Simulation summary

## Al on Si's site with added H near the interface of nitrided SiO2 on the polar faces of 4H-SiC, 5.8 Å into the 4H-SiC from interface 1, the Si face, (0001), of 4H-SiC against nitrided SiO2
HSE06 results
remark: one site in one model; shallow levels aren't counted
lowest-formation-energy charge state with the Fermi level at the valence band edge of 4H-SiC: 1 e
stable charge state at the CBM of 4H-SiC: -2 e